First-principles data

RPBE ΔSCF on r2SCAN+rVV10 geometries run on adsorbate-free Ir(111), O atom (bonded to H and C, and to Ir of the surface) of intact adsorbed iPrOH, coverage 0.98 per nm² (remark: not checked against measurements) finished: core-level O 1s binding-energy shift (relative to O bonded to H and C in gaseous iPrOH, after adding the adsorbate-free surface's work function) = -0.55 eV
LAK + Boltzmann transport with a constant mean free path run on YNi₄P₂ in P4₂/mnm, #136, r2SCAN structure (remark: not checked against measurements) finished: orbital MR (B ⊥ I, Bλ = 100 T nm, three-axis average) = 3.5 %, orbital MR (B ⊥ I, Bλ = 1000 T nm, three-axis average) = 64 %, orbital Δρ_∥/ρ_0 averaged over three axes at Bℓ = 100 T·nm = 1.6 %, orbital Δρ_∥/ρ_0 averaged over three axes at Bℓ = 1000 T·nm = 24 %
rev-vdW-DF2 run on hydroxylated α-quartz SiO₂(0001) (9.7 geminal silanols/nm²), ordered monolayer of the aminosilane C12H29NSi (O-H* + R-SiMe2(NMe2) → O-SiMe2R* + HNMe2, R = octyl), 3.25 molecules per nm², 2 per cell (remark: this kind of calculation missed its lab check; such changes were mostly too negative) finished: coating-induced vacuum level shift without band bending = -1.41 eV
scalar-relativistic ωB97M-V run on isolated neutral Br–Te atom pair, lowest electronic state found, relative to the separate atoms (remark: not checked against measurements) finished: interaction energy at a separation of 0.7 Å = 911.0 eV, interaction energy at a separation of 0.8 Å = 554.7 eV, interaction energy at a separation of 0.9 Å = 343.5 eV, interaction energy at a separation of 1 Å = 220.3 eV, interaction energy at a separation of 1.1 Å = 145.8 eV, interaction energy at a separation of 1.2 Å = 98.18 eV
LAK on r2SCAN geometries run on amorphous In-Ga-Zn oxide (In:Ga:Zn = 3:1:1), O atom (bonded to 2 In, 1 Ga and 1 Zn; 3.09 Å from the defect) at an O vacancy (charge +2; the missing O was bonded to 2 In and 2 Zn; nearest metals Zn at 2.2 Å, Zn at 2.7 Å, In at 2.9 Å, Ga at 3.1 Å and Ga at 3.1 Å) (remark: such values missed their lab check; a learned potential made the glass) finished: NQCC C_Q for ¹⁷O = 1.56 MHz
PBE0-D3(BJ)/SMD//B3LYP-D4 with 12 explicit outer waters run on reaction [Ge(C₆H₄O₂)(OH)₂(H₂O)](aq) ⇌ [Ge(C₆H₄O₂)(OH)₃]⁻(aq) + H⁺(aq), ligand, in any protonation state: catecholate (remark: the same calculation in ωB97M-V/SMD missed its lab check; the method's mean absolute error on like measurements is 2.2 log units) finished: ionisation constant pKa at 25 °C = 2.3
ωB97M-V//ωB97X-D3(BJ) run on rearranged NSi₂H₆⁺ → SiH₃NSiH₂ + H⁺ (gas phase), parent molecule: disilylaminyl radical (remark: not checked against measurements) finished: energy of dissociation at 0 K = 9.43 eV
PBE0-D3(BJ)//ωB97X-D3(BJ) run on F⁻ formation from gaseous HfF₄ by electron-induced ion-pair dissociation, leaving HfF₃⁺ (remark: not checked against measurements) finished: thermochemical threshold at 0 K = 11.59 eV
optB88-vdW//r2SCAN+rVV10 run on clean copper (111) surface, thiophene adsorbed, 0.88 nm² cell (remark: not checked against measurements) finished: adsorption energy of the intact molecule, negative when bound = -0.64 eV
dielectric-dependent range-separated hybrid r2SCAN run on a vacancy of Sn beside a vacancy of S in free-standing monolayer 1T-SnS2 (remark: one charge is never the lowest in HSE06 (negative U); such values missed their lab check) finished: (+/2+) CTL above the VBM = 1.62 eV, (+/2+) CTL below the CBM = 1.96 eV, vacuum-aligned ε(+2/+1) = -6.40 eV, (0/+) CTL above the VBM = 1.52 eV, donor ionization energy (0/+) = 2.06 eV, vacuum-aligned ε(+1/0) = -6.50 eV
r2SCAN-D4/SMD//B3LYP-D4 run on wet-etch step in which HF and H₃O⁺ in water jointly break the Si-N bond of the SiCN cluster model Si(NH₂)₃-N(CH₃)₂, 3 further explicit waters, etchant at 1 mol/L, its parts already together, associative path (remark: this method missed its lab check) finished: ΔG(separated reactants → reactant complex) at 25 °C = -60.4 kJ/mol, Gibbs energy of activation Δ‡G for TS1 measured from the isolated reactants (formation of the Si-F bond, 25 °C) = -49.4 kJ/mol, relative Gibbs energy of the intermediate adduct (25 °C, separated reactants taken as zero) = -136.2 kJ/mol, Gibbs free energy of TS2 (Si–N bond cleavage) relative to the separated reactants at 25 °C = -88.5 kJ/mol, product-complex free energy at 25 °C, referenced to the free reactants = -221.1 kJ/mol
rev-vdW-DF2 run on adsorbed CO on the (110) surface of molybdenum, 1.12 nm² cell (remark: a forced packing, past saturation; lies above a mixture of thinner and denser layers in rev-vdW-DF2) finished: work function at a coverage of 15.2 per nm² = 6.94 eV, mean Bader charge per adsorbate at 15.2 per nm² = -0.35 e
harmonic transition-state theory on r2SCAN+rVV10//rev-vdW-DF2 run on the reaction HCl* + O* → OH* + Cl* on Co/Si-terminated CoSi2(110) (remark: the same calculation in rev-vdW-DF2 missed its lab check on barriers) finished: log10 of the reverse rate constant in s⁻¹ at 300 °C, per site at unit coverages = 9.0
transition-state theory on ωB97M-V//r2SCAN+rVV10 run on amorphous Al₂O₃ surface with an OH density of 7.2 nm⁻², reaction O-H* + MoCp2H2 → O-MoH2(C5H5)* + CpH (MoCp2H2 = bis(cyclopentadienyl)dihydridomolybdenum) at a full inhibitor layer of bis(dimethylamino)dimethylsilane (bound by SiMe2(NMe2)2 + H* → SiC4H12N* + C2H7N; 1.8 per nm²), 1.11 nm² cell, gas at 10 Pa (remark: not checked against measurements; one patch of a glass that a learned potential made; the slab has a lower form; with estimated vibrations) finished: Arrhenius activation energy referenced to the adsorbed state at 250 °C = 2.67 eV, log10 of the forward rate constant from the adsorbed state (s⁻¹) at 250 °C = -13.5, log10(k_rev/s⁻¹) at 250 °C = 5.7, log10 of the reaction probability at 250 °C = -25.0
r2SCAN-D4//ωB97X-D3(BJ) run on gas-phase Fe(CO)₄⁺ production via e⁻ + Fe(CO)₄(PH₃) → Fe(CO)₄⁺ + PH₃ + 2e⁻ (remark: not checked against measurements; the double hybrid and the other functionals disagree; a ground state's spin is unsure) finished: thermochemical threshold at 0 K = 9.28 eV
binary-encounter-Bethe (BEB) theory on Hartree-Fock orbitals with an ωB97M-V threshold run on gaseous GeMe3(NSi2H6), name: (disilylamino)trimethylgermane (remark: not checked against measurements) finished: maximum total electron ionization cross section σ_max = 21.7 Å², E(σ_max) for electron-impact ionization = 69 eV